First-principles data

At the DFT (r2SCAN) level, ordered Sn₀.₅Si₀.₅O₂ [Cmmm] ((001) in-plane biaxial strain of -1.5%) shows a largest Sn–ligand distance in the first coordination shell of 2.037 Å and a strain perpendicular to the (001) plane of 1.037 %. According to SevenNet-l3i5 (machine-learned potential), CrB2 [P63/mmc] (remark: without LO-TO splitting) has a top zone-centre optical mode of 992 cm^-1. At the DFT-PBEsol level, CuIn₂PS₂ [I4̄m2] (remark: doubtful) shows a c-axis κ_lat at 300 K of 7.730 W/m·K. At the vdW-DF-cx level, Ni₃InSn₂ intermetallic [P6/mmm] shows a lowest optical phonon frequency at Γ (imaginary shown as negative) of 76.19 cm^-1.